Simulation summary

Compound	Space group	Case	Functional	Remark	Substitutional energy [eV]
α-lanthanum metaborate	-	hydrogen replacing oxygen (H_O) (site 1 of 3), 1 in 36	r²SCAN	-	6.87
Ta2Nb4As3P3	C2, no. 5	silicon replacing phosphorus (Si_P) (next to 3 Nb and 3 Ta), 1 in 9	HSE	doubtful: it includes the strain energy of another functional's geometry	1.58